Calculated properties

crystal, case, theory, remark, gain of s electrons in the atom's sphere (relative to the same atom without the defect)
amorphous In-Ga oxide (In:Ga = 2:1), "In atom (with a share of the trapped electrons; neighbours O at 2.05, 2.13, 2.14 and 2.35 Å; nearest metal Ga at 3.27 Å; 1.92 Å from the defect) at an O vacancy (charge 0; the missing O was bonded to 2 In and 1 Ga; nearest metals In at 1.9 Å, In at 2.1 Å, Ga at 2.2 Å, In at 3.6 Å and In at 3.6 Å)", r²SCAN, a learned potential made the glass; it may ionize in a larger cell, 0.09
amorphous In-Ga-Zn oxide (In:Ga:Zn = 1:4:1), "Zn atom (with a share of the trapped electrons; neighbours O at 1.89, 1.95 and 2.09 Å; nearest metal In at 2.61 Å; 3.49 Å from the defect) at interstitial H (charge -1; as a hydroxyl; nearest metals Ga at 2.3 Å, Ga at 2.5 Å, Ga at 2.5 Å, Ga at 2.9 Å and In at 3.3 Å)", r²SCAN, "a learned potential made the glass; metals trap two of the electrons, and in HSE06 such forms are almost never as stable as charge +1; includes a lasting rearrangement of the glass", 0.07
amorphous Ga-Zn-O with Ga:Zn = 2:1, "Ga atom (with a share of the trapped electrons; neighbours O at 1.85, 1.93 and 2.05 Å; nearest metal Zn at 2.54 Å; 1.77 Å from the defect) at an O vacancy holding one H (charge -1; as H on metal; the missing O was bonded to 2 Ga and 2 Zn; nearest metals Ga at 1.8 Å, Zn at 2.1 Å, Zn at 2.1 Å, Ga at 2.4 Å and Ga at 3.3 Å)", r²SCAN, a learned potential made the glass; metals trap two of the electrons; includes a lasting rearrangement of the glass, 0.12
amorphous InGaZnO4 of low density (5.53 g/cm³), "In atom (with a share of the trapped electrons; neighbours O at 2.11, 2.13, 2.38 and 2.56 Å; nearest metal In at 2.81 Å; 1.45 Å from the defect) at an O vacancy with one H 2.2 Å away (charge -1; as H on metal; the missing O was bonded to 2 In and 1 Ga; the metals nearest to the vacant site are In at 1.4 Å, In at 1.9 Å, Ga at 2.9 Å, Zn at 3.0 Å and Ga at 3.1 Å)", r²SCAN, "a learned potential made the glass; it may ionize in a larger cell; metals trap two of the electrons, and in HSE06 such forms are almost never as stable as charge +1", 0.22
a-In–Ga–Zn–O with cation ratio In:Ga:Zn = 2:1:3, "In atom (with a share of the trapped electrons; neighbours O at 2.07 and 2.07 Å; nearest metal Zn at 2.67 Å; 3.11 Å from the defect) at interstitial H (charge -1; as a hydroxyl; nearest metals Ga at 2.3 Å, In at 2.7 Å, Zn at 2.7 Å, In at 2.9 Å and In at 3.0 Å)", r²SCAN, "a learned potential made the glass; the structure isn't a minimum in HSE06; it may ionize in a larger cell; metals trap two of the electrons, and in HSE06 such forms are almost never as stable as charge +1", 0.31
amorphous In-Ga-O with In:Ga = 1:2, "Ga atom (with a share of the trapped electrons; neighbours O at 1.90, 1.91 and 1.95 Å; nearest metal In at 2.69 Å; 1.46 Å from the defect) at an O vacancy holding one H (charge -1; as H on metal; the missing O was bonded to 1 In and 2 Ga; nearest metals Ga at 1.5 Å, In at 1.6 Å, Ga at 2.3 Å, Ga at 3.3 Å and In at 3.4 Å)", r²SCAN, "a learned potential made the glass; metals trap two of the electrons, and in HSE06 such forms are almost never as stable as charge +1", 0.10
amorphous In-Zn-O with In:Zn = 5:1, "In atom (with a share of the trapped electrons; neighbours O at 2.12, 2.14, 2.17 and 2.19 Å; nearest metal In at 3.05 Å; 2.12 Å from the defect) at an O vacancy (charge 0; the missing O was bonded to 2 In and 1 Zn; nearest metals In at 1.2 Å, In at 2.1 Å, Zn at 2.2 Å, Zn at 3.1 Å and In at 3.4 Å)", r²SCAN, a learned potential made the glass, 0.06
amorphous Ga-Zn-O with Ga:Zn = 1:5, "Ga atom (with a share of the trapped electrons; neighbours O at 1.85, 1.89 and 1.92 Å; nearest metal Zn at 2.47 Å; 4.17 Å from the defect) at interstitial H (charge -1; as a hydroxyl; nearest metals Zn at 2.4 Å, Ga at 2.4 Å, Zn at 2.5 Å, Zn at 2.7 Å and Zn at 2.7 Å)", r²SCAN, "a learned potential made the glass; metals trap two of the electrons, and in HSE06 such forms are almost never as stable as charge +1; includes a lasting rearrangement of the glass", 0.09
amorphous In-Ga oxide (In:Ga = 1:1), "In atom (with a share of the trapped electrons; neighbours O at 2.05, 2.10 and 2.13 Å; nearest metal In at 2.75 Å; 1.56 Å from the defect) at an O vacancy with one H 2.5 Å away (charge -1; as H on metal; the missing O was bonded to 3 In; the metals nearest to the vacant site are In at 1.6 Å, In at 1.9 Å, In at 2.2 Å, Ga at 3.2 Å and In at 3.5 Å)", r²SCAN, "a learned potential made the glass; metals trap two of the electrons, and in HSE06 such forms are almost never as stable as charge +1", 0.15
amorphous Ga-Zn-O with Ga:Zn = 1:2, "Zn atom (with a share of the trapped electrons; neighbours O at 1.91, 2.05 and 2.31 Å; nearest metal Zn at 2.34 Å; 4.9 Å from the defect) at interstitial H (charge -1; as a hydroxyl; nearest metals Zn at 2.4 Å, Zn at 2.4 Å, Zn at 2.4 Å, Zn at 2.7 Å and Ga at 2.9 Å)", r²SCAN, "a learned potential made the glass; it may ionize in a larger cell; metals trap two of the electrons, and in HSE06 such forms are almost never as stable as charge +1; includes a lasting rearrangement of the glass", 0.06
amorphous In-Ga-Zn oxide (In:Ga:Zn = 4:1:1), "In atom (with a share of the trapped electrons; neighbours O at 2.18, 2.21, 2.21, 2.25 and 2.36 Å; nearest metal In at 2.89 Å; 3.93 Å from the defect) at interstitial H (charge -1; as a hydroxyl; nearest metals In at 2.6 Å, In at 2.7 Å, In at 2.8 Å, Zn at 3.2 Å and In at 3.2 Å)", r²SCAN, "a learned potential made the glass; it may ionize in a larger cell; metals trap two of the electrons, and in HSE06 such forms are almost never as stable as charge +1", 0.09
a-In–Ga–Zn–O with cation ratio In:Ga:Zn = 1:1:4, "Zn atom (with a share of the trapped electrons; neighbours O at 2.01, 2.05 and 2.08 Å; nearest metal Zn at 2.44 Å; 4.5 Å from the defect) at interstitial H (charge -1; as a hydroxyl; nearest metals Zn at 2.3 Å, Zn at 2.5 Å, Zn at 2.5 Å, Zn at 2.6 Å and Zn at 2.9 Å)", r²SCAN, "a learned potential made the glass; metals trap two of the electrons, and in HSE06 such forms are almost never as stable as charge +1; includes a lasting rearrangement of the glass", 0.07
amorphous Ga2O3, "Ga atom (with a share of the trapped electrons; neighbours O at 1.86, 1.87, 2.03 and 2.28 Å; nearest metal Ga at 2.40 Å; 3.0 Å from the defect) at interstitial H (charge -1; as a hydroxyl; nearest metals Ga at 2.3 Å, Ga at 2.3 Å, Ga at 2.4 Å, Ga at 2.5 Å and Ga at 2.9 Å)", r²SCAN, a learned potential made the glass; metals trap two of the electrons; includes a lasting rearrangement of the glass, 0.10
amorphous In-Zn-O with In:Zn = 1:5, "Zn atom (with a share of the trapped electrons; neighbours O at 1.97, 2.04 and 2.10 Å; nearest metal Zn at 2.58 Å; 1.64 Å from the defect) at an O vacancy with one H 2.2 Å away (charge -1; as H on metal; the missing O was bonded to 4 Zn; the metals nearest to the vacant site are Zn at 1.6 Å, Zn at 1.6 Å, Zn at 1.9 Å, Zn at 2.3 Å and Zn at 3.4 Å)", r²SCAN, "a learned potential made the glass; it may ionize in a larger cell; metals trap two of the electrons, and in HSE06 such forms are almost never as stable as charge +1", 0.06
a-In–Ga–Zn–O with cation ratio In:Ga:Zn = 2:1:2, "In atom (with a share of the trapped electrons; neighbours O at 2.07, 2.12, 2.27 and 2.43 Å; nearest metal Zn at 2.56 Å; 2.67 Å from the defect) at interstitial H (charge -1; as a hydroxyl; nearest metals Zn at 2.4 Å, Zn at 2.5 Å, In at 2.7 Å, In at 2.9 Å and In at 3.0 Å)", r²SCAN, "a learned potential made the glass; it may ionize in a larger cell; metals trap two of the electrons, and in HSE06 such forms are almost never as stable as charge +1; includes a lasting rearrangement of the glass", 0.16
a-In–Ga–Zn–O with cation ratio In:Ga:Zn = 3:1:1, "Ga atom (with a share of the trapped electrons; neighbours O at 1.89, 1.91 and 1.93 Å; nearest metal Zn at 2.43 Å; 4.11 Å from the defect) at interstitial H (charge -1; as a hydroxyl; nearest metals In at 2.6 Å, Zn at 2.8 Å, In at 2.8 Å, In at 2.9 Å and In at 3.0 Å)", r²SCAN, "a learned potential made the glass; it may ionize in a larger cell; metals trap two of the electrons, and in HSE06 such forms are almost never as stable as charge +1; includes a lasting rearrangement of the glass", 0.12
a-In–Ga–Zn–O with cation ratio In:Ga:Zn = 2:3:1, "In atom (with a share of the trapped electrons; neighbours O at 2.10, 2.13 and 2.16 Å; nearest metal Ga at 2.65 Å; 1.34 Å from the defect) at an O vacancy (charge 0; the missing O was bonded to 1 In and 2 Ga; nearest metals In at 1.3 Å, Ga at 1.8 Å, Ga at 2.4 Å, In at 3.3 Å and Zn at 3.5 Å)", r²SCAN, a learned potential made the glass, 0.13
a-In–Ga–Zn–O with cation ratio In:Ga:Zn = 3:2:1, "In atom (with a share of the trapped electrons; neighbours O at 2.07, 2.17, 2.20 and 2.27 Å; nearest metal In at 2.79 Å; 2.82 Å from the defect) at interstitial H (charge -1; as a hydroxyl; nearest metals Ga at 2.4 Å, In at 2.8 Å, In at 3.0 Å, In at 3.2 Å and Ga at 3.2 Å)", r²SCAN, "a learned potential made the glass; it may ionize in a larger cell; metals trap two of the electrons, and in HSE06 such forms are almost never as stable as charge +1; includes a lasting rearrangement of the glass", 0.14
amorphous Ga-Zn-O with Ga:Zn = 5:1, "Ga atom (with a share of the trapped electrons; neighbours O at 1.86, 1.91 and 1.93 Å; nearest metal Ga at 2.54 Å; 3.04 Å from the defect) at interstitial H (charge -1; as a hydroxyl; nearest metals Ga at 2.3 Å, Ga at 2.3 Å, Zn at 3.0 Å, Ga at 3.0 Å and Ga at 3.1 Å)", r²SCAN, a learned potential made the glass; the structure isn't a minimum in HSE06; metals trap two of the electrons, 0.07
a-In–Ga–Zn–O with cation ratio In:Ga:Zn = 10:1:1, "In atom (with a share of the trapped electrons; neighbours O at 2.12, 2.12 and 2.14 Å; nearest metal Ga at 2.69 Å; 2.64 Å from the defect) at interstitial H (charge -1; as a hydroxyl; nearest metals In at 2.6 Å, In at 2.6 Å, In at 2.8 Å, In at 2.9 Å and Zn at 2.9 Å)", r²SCAN, "a learned potential made the glass; metals trap two of the electrons, and in HSE06 such forms are almost never as stable as charge +1; includes a lasting rearrangement of the glass", 0.14
amorphous In-Zn-O with In:Zn = 1:2, "Zn atom (with a share of the trapped electrons; neighbours O at 1.96, 2.02 and 2.06 Å; nearest metal Zn at 2.46 Å; 1.78 Å from the defect) at an O vacancy holding one H (charge -1; as H on metal; the missing O was bonded to 5 Zn; nearest metals Zn at 1.8 Å, Zn at 1.9 Å, Zn at 2.1 Å, Zn at 2.2 Å and Zn at 2.3 Å)", r²SCAN, "a learned potential made the glass; it may ionize in a larger cell; metals trap two of the electrons, and in HSE06 such forms are almost never as stable as charge +1", 0.06
amorphous In-Zn-O with In:Zn = 1:3, "In atom (with a share of the trapped electrons; neighbours O at 2.20, 2.28, 2.29, 2.30 and 2.47 Å; nearest metal Zn at 2.68 Å; 2.16 Å from the defect) at an O vacancy holding one H (charge -1; as H on metal; the missing O was bonded to 1 In and 3 Zn; nearest metals Zn at 1.9 Å, Zn at 2.0 Å, Zn at 2.1 Å, In at 2.2 Å and Zn at 3.1 Å)", r²SCAN, "a learned potential made the glass; it may ionize in a larger cell; metals trap two of the electrons, and in HSE06 such forms are almost never as stable as charge +1", 0.15